First-principles data

transition-state theory on optB88-vdW//r²SCAN+rVV10 run on amorphous HfO2 with 6.7×10¹⁴ OH/cm², tetrakis(dimethylamido)hafnium adsorbed on a full inhibitor layer of FC6H4NH2 (bound by FC6H4NH2 + OH* → C6H5NF* + H2O; 3.3 per nm²), less one molecule per cell,, A = 1.19 nm² per cell (remark: not checked against measurements; one patch of a glass that a learned potential made; with estimated vibrations) finished: Arrhenius Ea for molecular desorption at 250 °C = 1.30 eV, log10 of the first-order rate constant for molecular desorption in s⁻¹ at 150 °C = 3.5, log10 of the first-order rate constant for molecular desorption in s⁻¹ at 250 °C = 6.5, log10 of the first-order rate constant for molecular desorption in s⁻¹ at 350 °C = 8.5
transition-state theory on rev-vdW-DF2//r²SCAN+rVV10 run on clean W(110) surface, tetrakis(dimethylamido)hafnium adsorbed on a full inhibitor layer of phenylphosphonic acid (bound by PhPO3H2 → PC6H6O3* + ½ H2; 2.0 per nm²), less one molecule per cell,, A = 1.48 nm² per cell (remark: not checked against measurements; with estimated vibrations) finished: Arrhenius Ea for molecular desorption at 250 °C = 2.06 eV, log10 of the first-order rate constant for molecular desorption in s⁻¹ at 150 °C = -0.9, log10 of the first-order rate constant for molecular desorption in s⁻¹ at 250 °C = 3.8, log10 of the first-order rate constant for molecular desorption in s⁻¹ at 350 °C = 7.0
transition-state theory on optB88-vdW//r²SCAN+rVV10 run on model SiOCH: methylated a-SiO2, 2.8 Si-CH3 nm⁻², 1.4 OH nm⁻², bis(hexafluoroacetylacetonato)copper adsorbed on a full inhibitor layer of (dimethylamino)trimethylsilane (bound by SiMe3(NMe2) + H* → SiC3H9* + C2H7N; 0.7 per nm²), A = 1.45 nm² per cell (remark: not checked against measurements; crowded by its periodic images; one patch of a glass that a learned potential made; the slab may have a lower form; with estimated vibrations) finished: Arrhenius Ea for molecular desorption at 250 °C = 1.24 eV, log10 of the first-order rate constant for molecular desorption in s⁻¹ at 150 °C = 3.7, log10 of the first-order rate constant for molecular desorption in s⁻¹ at 250 °C = 6.6, log10 of the first-order rate constant for molecular desorption in s⁻¹ at 350 °C = 8.5
transition-state theory on rev-vdW-DF2//r²SCAN+rVV10 run on a-MoO3 surface (4.1 OH nm⁻²) representing the native oxide of molybdenum, Mo(C6H6)2 adsorbed, A = 1.46 nm² per cell (remark: not checked against measurements; a structure isn't fully relaxed; one patch of a glass that a learned potential made) finished: Arrhenius Ea for molecular desorption at 250 °C = 1.85 eV, log10 of the first-order rate constant for molecular desorption in s⁻¹ at 150 °C = -4.5, log10 of the first-order rate constant for molecular desorption in s⁻¹ at 250 °C = -0.3, log10 of the first-order rate constant for molecular desorption in s⁻¹ at 350 °C = 2.5, log10 of the first-order rate constant for molecular desorption in s⁻¹ at 450 °C = 4.6
transition-state theory on r²SCAN+rVV10 run on clean Ta(110) surface, bis(ethylcyclopentadienyl)ruthenium adsorbed, A = 1.23 nm² per cell (remark: the adsorbed molecule has a nearly broken bond) finished: Arrhenius Ea for molecular desorption at 250 °C = 4.82 eV, log10 of the attempt frequency for molecular desorption in s⁻¹ at 250 °C = 18.8, log10 of the first-order rate constant for molecular desorption in s⁻¹ at 150 °C = -38.7, log10 of the first-order rate constant for molecular desorption in s⁻¹ at 250 °C = -27.7, log10 of the first-order rate constant for molecular desorption in s⁻¹ at 350 °C = -20.2, log10 of the first-order rate constant for molecular desorption in s⁻¹ at 450 °C = -14.9
transition-state theory on ωB97M-V//r²SCAN+rVV10 run on amorphous WO3 with 4.1 OH per nm² (a model of tungsten's native oxide), carrying the product of O-H* + MoO2Br2 → O-MoO2Br* + HBr, H2 adsorbed, 1.46 nm² cell (remark: not checked against measurements; one patch of a glass that a learned potential made) finished: Arrhenius Ea for molecular desorption at 250 °C = 0.03 eV, log10 of the first-order rate constant for molecular desorption in s⁻¹ at 150 °C = 12.2, log10 of the first-order rate constant for molecular desorption in s⁻¹ at 250 °C = 12.3, log10 of the first-order rate constant for molecular desorption in s⁻¹ at 350 °C = 12.3, log10 of the first-order rate constant for molecular desorption in s⁻¹ at 450 °C = 12.3
transition-state theory on optB88-vdW//r²SCAN+rVV10 run on clean Mo(110) surface, MoCl5 adsorbed on a full inhibitor layer of (dimethylamino)dimethyl(3,3,3-trifluoropropyl)silane (bound by SiMe2(C2H4CF3)(NMe2) → SiC7H15NF3* + ½ H2; 2.0 per nm²), less one molecule per cell,, A = 1.54 nm² per cell (remark: not checked against measurements; its electronic state is in doubt; with estimated vibrations) finished: Arrhenius Ea for molecular desorption at 400 °C = 6.19 eV, log10 of the first-order rate constant for molecular desorption in s⁻¹ at 250 °C = -41.6, log10 of the first-order rate constant for molecular desorption in s⁻¹ at 400 °C = -28.3, log10 of the first-order rate constant for molecular desorption in s⁻¹ at 550 °C = -19.9
transition-state theory on r²SCAN+rVV10 run on clean TiN(100), (1,3-cyclohexadiene)(p-cymene)ruthenium adsorbed on a full inhibitor layer of acetic acid (bound by AcOH → C2H3O2* + ½ H2; 5.6 per nm²), less one molecule per cell,, A = 1.78 nm² per cell (remark: not checked against measurements; with estimated vibrations) finished: Arrhenius Ea for molecular desorption at 250 °C = 0.99 eV, log10 of the attempt frequency for molecular desorption in s⁻¹ at 250 °C = 18.9, log10 of the first-order rate constant for molecular desorption in s⁻¹ at 150 °C = 7.1, log10 of the first-order rate constant for molecular desorption in s⁻¹ at 250 °C = 9.4, log10 of the first-order rate constant for molecular desorption in s⁻¹ at 350 °C = 10.9